Simulation summary

[r²SCAN on HSE06 geometries] hexagonal gallium nitride, Fe–vacancy defect pair (Fe_Ga–V_N), charge +3, spin 5/2, about C3v symmetry, nucleus: Ga with 4 N at 1.93 to 1.97 Å, 3.29 Å from the atom with the most spin, mean of 6 alike (remark: the isotropic part lacks core polarization; in a test radical the isotropic part was over 25% off the all-electron value): isotropic ⁶⁹Ga hyperfine coupling a = 11.3 MHz, axial ⁶⁹Ga hyperfine coupling b (A∥ = a + 2b) = 1.39 MHz
[PBEsol on HSE06 geometries] beta-gallium(III) oxide (C2/m, monoclinic), N–H defect pair (N_O–Hᵢ), charge +1, spin 1/2, on the O site with 3 Ga at a mean 1.87 Å, about C1 symmetry, nucleus: Ga with 4 O at 1.81 to 1.88 Å, 3.4 Å from the atom with the most spin (remark: this charge is never the stable one; the isotropic part lacks core polarization): isotropic ⁶⁹Ga hyperfine coupling a = -9.66 MHz, axial ⁶⁹Ga hyperfine coupling b (A∥ = a + 2b) = 0.46 MHz